Calculated properties

When Mg₂SiO₄ in I4̄2d (at 3 GPa) is calculated with r2SCAN, the a is 6.882 Å, the cell length c is 6.279 Å, the density is 3.142 g/cc, the average nearest-neighbor distance ⟨dNN⟩ is 1.727 Å, the shortest O–neighbor distance in the first coordination shell is 1.631 Å and the longest O–neighbour distance in the first coordination sphere is 1.631 Å. Experimentally, Mg2SiO4 (forsterite, Pnma) at ambient pressure has a density of 3.2 g/cm³ (specific gravity).
When PbSe₂ in Pa3̄ is calculated with HSE06, the a is 7.238 Å, the density is 6.396 g/cc, the average nearest-neighbor distance ⟨dNN⟩ is 2.602 Å, the shortest Se–neighbor distance in the first coordination shell is 2.357 Å and the longest Se–neighbour distance in the first coordination sphere is 2.357 Å.
We ran HSE06 on Cd3ZnS2Te2 in R3m and found that its a is 4.323 Å, its cell length c is 42.46 Å, its density is 5.232 g/cc and its average nearest-neighbor distance ⟨dNN⟩ is 2.549 Å.
We ran r2SCAN on SnIn₂S in I4̄2d and found that its a is 6.233 Å, its cell length c is 12.79 Å, its density is 5.085 g/cc, its average nearest-neighbor distance ⟨dNN⟩ is 2.694 Å, its shortest S–neighbor distance in the first coordination shell is 2.665 Å and its longest S–neighbour distance in the first coordination sphere is 2.665 Å.
When SnGe in F-43m is calculated with r2SCAN, the a is 6.127 Å, the density is 5.525 g/cc, the average nearest-neighbor distance ⟨dNN⟩ is 2.653 Å, the shortest Sn–neighbor distance in the first coordination shell is 2.653 Å and the longest Sn–neighbour distance in the first coordination sphere is 2.653 Å.
When AlB₄N₅ in I4̄m2 (at 2.5 GPa) is calculated with r2SCAN, the a is 2.638 Å, the cell length c is 19.11 Å, the density is 3.504 g/cc, the average nearest-neighbor distance ⟨dNN⟩ is 1.609 Å, the shortest N–neighbor distance in the first coordination shell is 1.584 Å and the longest N–neighbour distance in the first coordination sphere is 1.593 Å.
When Al₂GaN₃ in P4/nmm (+2.4% equibiaxial strain in (110)) is calculated with r2SCAN, the a is 2.906 Å, the cell length c is 12.63 Å, the density is 5.163 g/cc, the average nearest-neighbor distance ⟨dNN⟩ is 2.011 Å, the shortest Al–neighbor distance in the first coordination shell is 2.010 Å and the longest Al–neighbour distance in the first coordination sphere is 2.119 Å.
When PtZrS₃Te in P3m1 is calculated with r²SCAN+D3(BJ), the a is 3.719 Å, the cell length c is 11.46 Å, the density is 6.174 g/cc and the average nearest-neighbor distance ⟨dNN⟩ is 2.542 Å.